Calculated properties

compound	space group	case	theory	remark	result
Li2PdF6	P42/mnm	electrons	HSE06 with spin–orbit coupling	-	thermopower at 300 K for a doping level of 1e+18 cm⁻³ -801 uV/K; thermopower at 300 K for a doping level of 1e+19 cm⁻³ -602 uV/K; thermopower at 300 K for a doping level of 1e+20 cm⁻³ -404 uV/K; thermopower at 300 K for a doping level of 1e+21 cm⁻³ -202 uV/K
HfGeTe4	Cmc21	electron transport	r2SCAN with spin–orbit coupling	The undoped crystal's own electrons and holes change the coefficient by 10 μV/K or more up to 10¹⁸ per cm³ at 600 K and up to 10¹⁹ at 900 K, and the second set's often at heavier doping and lower temperature too. Those values hang on the gap, and on giving electrons and holes the same relaxation time. r2SCAN usually makes a gap too narrow. HSE06 gives these bands a gap of 0.64 eV	thermopower at 900 K for a doping level of 1e+18 cm⁻³ -28 uV/K; thermopower at 900 K for a doping level of 1e+19 cm⁻³ -209 uV/K; thermopower at 900 K for a doping level of 1e+20 cm⁻³ -258 uV/K; thermopower at 900 K for a doping level of 1e+21 cm⁻³ -102 uV/K
tetragonal Nb5Ge3	-	-	r²SCAN	-	median phonon energy weighted by contribution to the resistivity at 77 K 18 meV
TiBr2	P-3m1	-	HSE	-	electronic part of the relative permittivity (ε_el) 3.79; optical index n 1.95; birefringence δ 0.221; optical reflectivity at photon energies below E_g 0.103; electronic polarisability 9.38 Å³ per formula unit